Computed values

Hf2ZrZn3Al6 [C2/m] was studied in DFT-HSE06, where its polycrystalline longitudinal elastic wave velocity vl equals 5.780 km/s, its polycrystalline shear wave velocity equals 3.559 km/s and its elastic Debye temperature θD equals 457.7 K.
LiCaZrAu [F-43m] was studied in PET-MAD-S 1.6 (machine-learned potential), where its polycrystalline longitudinal elastic wave velocity vl equals 3.862 km/s, its polycrystalline shear wave velocity equals 1.974 km/s and its elastic Debye temperature θD equals 239.1 K.
Within DFT-PBEsol, Rh2Ni2Mg3In [Fmmm] is found to have a polycrystalline longitudinal elastic wave velocity vl of 5.465 km/s, a polycrystalline shear wave velocity of 3.057 km/s and an elastic Debye temperature θD of 415.6 K.
Within DFT-PBEsol, YRhSe [F-43m] is found to have a polycrystalline longitudinal elastic wave velocity vl of 4.682 km/s, a polycrystalline shear wave velocity of 2.278 km/s and an elastic Debye temperature θD of 279.9 K.
InAl4P3As2 [Imm2] was studied in DFT-PBEsol, where its polycrystalline longitudinal elastic wave velocity vl equals 6.133 km/s, its polycrystalline shear wave velocity equals 3.408 km/s and its elastic Debye temperature θD equals 401.5 K.
Within DFT-PBEsol, Co2Fe3 [C2/m] is found to have a polycrystalline longitudinal elastic wave velocity vl of 6.421 km/s, a polycrystalline shear wave velocity of 3.476 km/s and an elastic Debye temperature θD of 519.5 K.
K4Pd2S5O [Cm] was studied in DFT-PBEsol, where its polycrystalline longitudinal elastic wave velocity vl equals 3.809 km/s, its polycrystalline shear wave velocity equals 1.788 km/s and its elastic Debye temperature θD equals 216.5 K.
Within PET-OMat-S (machine-learned potential), LaPtSb [F-43m] is found to have a polycrystalline longitudinal elastic wave velocity vl of 3.683 km/s, a polycrystalline shear wave velocity of 1.806 km/s and an elastic Debye temperature θD of 201.5 K.
Ba2CuAgGe6 [Amm2] was studied in DFT-PBEsol, where its polycrystalline longitudinal elastic wave velocity vl equals 4.186 km/s, its polycrystalline shear wave velocity equals 2.399 km/s and its elastic Debye temperature θD equals 286.0 K.
NiPt2B3 [C2/m] was studied in DFT-PBEsol, where its polycrystalline longitudinal elastic wave velocity vl equals 4.994 km/s, its polycrystalline shear wave velocity equals 2.404 km/s and its elastic Debye temperature θD equals 367.8 K.
Cs4TlICl4 [I4/m] was studied in DFT-PBEsol, where its polycrystalline longitudinal elastic wave velocity vl equals 2.339 km/s, its polycrystalline shear wave velocity equals 1.241 km/s and its elastic Debye temperature θD equals 119.3 K.
Within DFT-PBEsol, Ga6As5N [P31m] is found to have a polycrystalline longitudinal elastic wave velocity vl of 5.067 km/s, a polycrystalline shear wave velocity of 2.894 km/s and an elastic Debye temperature θD of 351.1 K.
Ca6HfS8 [Fm-3m] was studied in MACE-MPA-0 (machine-learned potential), where its polycrystalline longitudinal elastic wave velocity vl equals 5.561 km/s, its polycrystalline shear wave velocity equals 3.282 km/s and its elastic Debye temperature θD equals 373.1 K.
Pt6MgAl [Fm-3m] was studied in DFT-HSE06, where its polycrystalline longitudinal elastic wave velocity vl equals 4.553 km/s, its polycrystalline shear wave velocity equals 2.351 km/s and its elastic Debye temperature θD equals 319.2 K.
Within DFT-PBEsol, La2Rh2Sb [Immm] is found to have a polycrystalline longitudinal elastic wave velocity vl of 3.927 km/s, a polycrystalline shear wave velocity of 1.697 km/s and an elastic Debye temperature θD of 202.2 K.
Within DFT-PBEsol, ordered BeZn2SeTe1.5S0.5 [Cm] is found to have a polycrystalline longitudinal elastic wave velocity vl of 4.474 km/s, a polycrystalline shear wave velocity of 2.474 km/s and an elastic Debye temperature θD of 290.6 K.
Within DFT-PBEsol, CaMgSe2 [R3m] is found to have a polycrystalline longitudinal elastic wave velocity vl of 4.972 km/s, a polycrystalline shear wave velocity of 2.831 km/s and an elastic Debye temperature θD of 330.2 K.
Within DFT-PBEsol, ordered Zn0.75Hg0.25S0.25Se0.5Te0.25 [Pmm2] is found to have a polycrystalline longitudinal elastic wave velocity vl of 3.887 km/s, a polycrystalline shear wave velocity of 1.992 km/s and an elastic Debye temperature θD of 229.3 K.
Within PET-MAD-S 1.6 (machine-learned potential), MgScPtAu [F-43m] is found to have a polycrystalline longitudinal elastic wave velocity vl of 3.587 km/s, a polycrystalline shear wave velocity of 1.663 km/s and an elastic Debye temperature θD of 214.3 K.
ordered SnSi0.5Ge0.5Se3 [R3] was studied in DFT-PBEsol, where its polycrystalline longitudinal elastic wave velocity vl equals 3.580 km/s, its polycrystalline shear wave velocity equals 1.700 km/s and its elastic Debye temperature θD equals 197.1 K.
ordered Y3Zn1.5Hg0.5In [I4mm] was studied in DFT-PBEsol, where its polycrystalline longitudinal elastic wave velocity vl equals 4.074 km/s, its polycrystalline shear wave velocity equals 2.236 km/s and its elastic Debye temperature θD equals 258.9 K.
Within DFT-PBEsol, Ga2AlSb2As [Imm2] is found to have a polycrystalline longitudinal elastic wave velocity vl of 4.523 km/s, a polycrystalline shear wave velocity of 2.588 km/s and an elastic Debye temperature θD of 287.0 K.
Within MACE-MPA-0 (machine-learned potential), Pb2AlNbO6 [Fm-3m] is found to have a polycrystalline longitudinal elastic wave velocity vl of 5.611 km/s, a polycrystalline shear wave velocity of 3.034 km/s and an elastic Debye temperature θD of 433.5 K.
ordered In0.25Ga0.75P0.25Sb0.25As0.5 [Pmm2] was studied in PET-MAD-S 1.6 (machine-learned potential), where its polycrystalline longitudinal elastic wave velocity vl equals 4.522 km/s, its polycrystalline shear wave velocity equals 2.599 km/s and its elastic Debye temperature θD equals 294.2 K.
FePt2Sb [I4/mmm] was studied in DFT-PBEsol, where its polycrystalline longitudinal elastic wave velocity vl equals 4.038 km/s, its polycrystalline shear wave velocity equals 1.814 km/s and its elastic Debye temperature θD equals 243.7 K.
La2Lu3ZrGa4 [C222] was studied in DFT-r2SCAN, where its polycrystalline longitudinal elastic wave velocity vl equals 3.845 km/s, its polycrystalline shear wave velocity equals 2.173 km/s and its elastic Debye temperature θD equals 244.6 K.
Co3Al2Ga [P-3m1] was studied in DFT-r2SCAN, where its polycrystalline longitudinal elastic wave velocity vl equals 7.058 km/s, its polycrystalline shear wave velocity equals 4.105 km/s and its elastic Debye temperature θD equals 604.0 K.
Within DFT-PBEsol, NiRh3Zr8 [P422] is found to have a polycrystalline longitudinal elastic wave velocity vl of 4.506 km/s, a polycrystalline shear wave velocity of 1.562 km/s and an elastic Debye temperature θD of 198.8 K.
K2CdF6 [Fm-3m] was studied in DFT (LDA), where its polycrystalline longitudinal elastic wave velocity vl equals 3.592 km/s, its polycrystalline shear wave velocity equals 1.436 km/s and its elastic Debye temperature θD equals 201.7 K.
Within rigid-ion Morse (force field), TiSiO4 [I-4] is found to have a polycrystalline longitudinal elastic wave velocity vl of 8.934 km/s, a polycrystalline shear wave velocity of 4.216 km/s and an elastic Debye temperature θD of 520.2 K.
Within PET-MAD-S 1.6 (machine-learned potential), ScAlF6 [Fm-3m] is found to have a polycrystalline longitudinal elastic wave velocity vl of 8.122 km/s, a polycrystalline shear wave velocity of 4.456 km/s and an elastic Debye temperature θD of 614.6 K.
HfZr2N2 [Immm] was studied in DFT-PBEsol, where its polycrystalline longitudinal elastic wave velocity vl equals 6.149 km/s, its polycrystalline shear wave velocity equals 3.439 km/s and its elastic Debye temperature θD equals 471.9 K.